The reaction Si-O + H2O → Si-OH + H-O of one molecule with one Si-O bond in low-density amorphous SiO2 (at one 1.63 Å bond picked for a low transition state and for a low product, with the attacked Si bonded to 4 O, and the leaving O to 2 Si at an angle of 160° to the bond, with the molecule beside it, before it reacts) was studied in r2SCAN+rVV10 (remark: the glass is a bond-switching model), where its Bader charge on the attacked Si atom equals 3.26 e, its QTAIM charge of the leaving O atom equals -1.63 e, its Bader charge of the molecule-derived O equals -1.29 e and its Bader charge of the transferred hydrogen equals 0.65 e.
Within r2SCAN+rVV10, the reaction Si-CH3 + HCl → Si-Cl + CH4 of one molecule with one Si-CH3 bond in hydrogenated amorphous silicon carbonitride (a-SiCN:H, 39 at.% H, Si36N22C28H54 cell) (at one 1.87 Å bond picked as typical, with the attacked Si bonded to 4 C, and the leaving C to 3 H and 1 Si at angles of 111°, 111° and 112° to the bond, at the transition state) (remark: the glass is a bond-switching model; a higher saddle may lie on the way) is found to have a Bader charge on the attacked Si atom of 2.74 e, a QTAIM charge of the leaving C atom of -0.64 e, a Bader charge of the molecule-derived Cl of -0.70 e and a Bader charge of the transferred hydrogen of 0.30 e.
The reaction Si-C + NH3 → Si-NH2 + H-C of one molecule with one Si-C bond in hydrogenated amorphous silicon carbonitride (a-SiCN:H, 21 at.% H, Si46N32C26H28 cell) (molecule in place ahead of cleavage of one typical 1.9 Å bond, between the attacked Si center with 2 N and 2 C ligands and a leaving C connected to 2 H and 2 Si at 107, 110 and 112 degrees to that bond) was studied in r2SCAN+rVV10 (remark: the glass is a bond-switching model; other bonds change too), where its Bader charge on the attacked Si atom equals 2.82 e, its QTAIM charge of the leaving C atom equals -1.37 e, its Bader charge of the molecule-derived N equals -1.51 e and its Bader charge of the transferred hydrogen equals 0.47 e.
The reaction Si-N + H2 → Si-H + H-N of one molecule with one Si-N bond in amorphous SiOCN with 11% H (modelled as Si40O40N18C10H14) (at one 1.73 Å bond picked for a low transition state, with the attacked Si bonded to 2 O, 1 N and 1 C, and the leaving N to 3 Si at angles of 107° and 135° to the bond, in the product) was studied in r2SCAN+rVV10 (remark: the glass is a bond-switching model; the attacked bond doesn't fully break), where its Bader charge on the attacked Si atom equals 2.99 e, its QTAIM charge of the leaving N atom equals -1.99 e, its q_Bader(attacking H of the molecule) equals -0.67 e and its Bader charge of the transferred hydrogen equals 0.44 e.
Within r2SCAN+rVV10, the reaction Si-N + NH3 → Si-NH2 + H-N of one molecule with one Si-N bond in Si44N62H26 model of a-SiN:H with 20% hydrogen content (at one 1.78 Å bond picked for a low transition state, with the attacked Si bonded to 1 H and 3 N, and the leaving N to 3 Si at angles of 107° and 120° to the bond, with the molecule beside it, before it reacts) (remark: the glass is a bond-switching model) is found to have a Bader charge on the attacked Si atom of 3.00 e, a QTAIM charge of the leaving N atom of -2.26 e, a Bader charge of the molecule-derived N of -1.40 e and a Bader charge of the transferred hydrogen of 0.46 e.
Within r2SCAN+rVV10, the reaction Si-O + H2 → Si-H + H-O of one molecule with one Si-O bond in porous OSG (SiCOH) with CH3/Si = 2/3 (Si27C18O45H54 cell) (before reaction, with the molecule sitting by one 1.62 Å bond taken as typical, where the attacked silicon bonds to 3 O and 1 C and the departing oxygen bridges 2 Si at 139°) (remark: the glass is a bond-switching model) is found to have a Bader charge on the attacked Si atom of 3.16 e, a QTAIM charge of the leaving O atom of -1.64 e, a q_Bader(attacking H of the molecule) of -0.04 e and a Bader charge of the transferred hydrogen of 0.03 e.
The reaction Si-CH3 + H2 → Si-H + CH4 of one molecule with one Si-CH3 bond in Si30C10O55H30 model of organosilicate glass (SiCOH) with a methyl-to-silicon ratio of 1:3 (transition structure for one typical scissile bond (originally 1.84 Å), attack at Si bearing 3 O and 1 C, leaving-group C attached to 3 H and 1 Si at 111°, 111° and 111° to the intact bond) was studied in r2SCAN+rVV10 (remark: the glass is a bond-switching model; other bonds change too), where its Bader charge on the attacked Si atom equals 3.19 e, its QTAIM charge of the leaving C atom equals -0.49 e, its q_Bader(attacking H of the molecule) equals -0.51 e and its Bader charge of the transferred hydrogen equals 0.12 e.
The reaction Si-CH3 + H2 → Si-H + CH4 of one molecule with one Si-CH3 bond in amorphous hydrogenated silicon carbide (a-SiC:H) containing 42 at.% hydrogen (Si40C44H60 model) (at one 1.88 Å bond picked as typical, with the attacked Si bonded to 4 C, and the leaving C to 3 H and 1 Si at angles of 106°, 108° and 120° to the bond, in the product) was studied in r2SCAN+rVV10 (remark: the glass is a bond-switching model), where its Bader charge on the attacked Si atom equals 2.75 e and its q_Bader(attacking H of the molecule) equals -0.67 e.
Within r2SCAN+rVV10, the reaction Si-O + HBr → Si-Br + H-O of one molecule with one Si-O bond in CH2-bridged OSG (SiCOH) with CH2 at 25% of the bridging sites (modeled as Si32C16O48H32) (at one 1.63 Å bond picked for a low transition state, with the attacked Si bonded to 3 O and 1 C, and the leaving O to 2 Si at an angle of 130° to the bond, before the molecule comes) (remark: the glass is a bond-switching model) is found to have a Bader charge on the attacked Si atom of 3.15 e and a QTAIM charge of the leaving O atom of -1.63 e.
The reaction Si-F + HBr → Si-Br + HF of one molecule with one Si-F bond in fluorosilicate glass (SiOF) with 7% F (modelled as Si36F8O68) (at one 1.58 Å bond picked for a low transition state, with the attacked Si bonded to 1 F and 3 O, and the leaving F to 1 Si, in the product) was studied in r2SCAN+rVV10 (remark: the glass is a bond-switching model), where its Bader charge on the attacked Si atom equals 3.15 e and its Bader charge of the molecule-derived Br equals -0.69 e.
The reaction Si-H + H2 → Si-H + H2 of one molecule with one Si-H bond in a-Si:H (10% H, H12Si108 cell) (at one 1.49 Å bond picked as typical, with the attacked Si bonded to 1 H and 3 Si, and the leaving H to 1 Si, with the molecule beside it, before it reacts) was studied in r2SCAN+rVV10 (remark: a learned potential made the glass), where its Bader charge on the attacked Si atom equals 0.72 e, its QTAIM charge of the leaving H atom equals -0.62 e, its q_Bader(attacking H of the molecule) equals -0.04 e and its Bader charge of the transferred hydrogen equals 0.00 e.
The reaction Si-O + H2 → Si-H + H-O of one molecule with one Si-O bond in Si2N2O glass (at one 1.6 Å bond picked as typical, with the attacked Si bonded to 3 O and 1 N, and the leaving O to 2 Si at an angle of 145° to the bond, before the molecule comes) was studied in r2SCAN+rVV10 (remark: a learned potential made the glass), where its Bader charge on the attacked Si atom equals 3.23 e and its QTAIM charge of the leaving O atom equals -1.65 e.
The reaction Si-Si + H2O → Si-OH + H-Si of one molecule with one Si-Si bond in amorphous SiOₓ with x = 1.5 (modelled as Si44O66) (at one 2.41 Å bond picked for a low transition state, with the attacked Si bonded to 2 O and 2 Si, and the leaving Si to 4 Si at angles of 97°, 118° and 121° to the bond, before the molecule comes) was studied in r2SCAN+rVV10 (remark: the glass is a bond-switching model), where its Bader charge on the attacked Si atom equals 1.77 e and its QTAIM charge of the leaving Si atom equals 0.24 e.
Within r2SCAN+rVV10, the reaction Si-O + H2O → Si-OH + H-O of one molecule with one Si-O bond in BPSG with an atomic ratio B:P:Si = 3:2:14 (modeled as Si28B6P4O75) (before gas exposure, at one 1.62 Å bond chosen for a low TS, where the attacked Si is 4-fold coordinated by O and the leaving O is 2-fold coordinated by Si with a bond angle of 144°) (remark: the glass is a bond-switching model) is found to have a Bader charge on the attacked Si atom of 3.27 e and a QTAIM charge of the leaving O atom of -1.63 e.
The reaction Si-N + NH3 → Si-NH2 + H-N of one molecule with one Si-N bond in Hf2Si2O5N2 glass (at one 1.78 Å bond picked for a low transition state and for a low product, with the attacked Si bonded to 3 O and 1 N, and the leaving N to 3 Si at angles of 116° and 120° to the bond, at the transition state) was studied in r2SCAN+rVV10 (remark: a learned potential made the glass), where its Bader charge on the attacked Si atom equals 3.18 e, its QTAIM charge of the leaving N atom equals -2.21 e, its Bader charge of the molecule-derived N equals -1.48 e and its Bader charge of the transferred hydrogen equals 0.48 e.
The reaction Si-O + HF → Si-F + H-O of one molecule with one Si-O bond in Al2SiO5 glass (at one 1.7 Å bond picked as typical, with the attacked Si bonded to 4 O, and the leaving O to 2 Si and 1 Al at angles of 92° and 139° to the bond, at the transition state) was studied in r2SCAN+rVV10 (remark: a learned potential made the glass; other bonds change too), where its Bader charge on the attacked Si atom equals 3.24 e, its QTAIM charge of the leaving O atom equals -1.58 e, its Bader charge of the molecule-derived F equals -0.80 e and its Bader charge of the transferred hydrogen equals 0.69 e.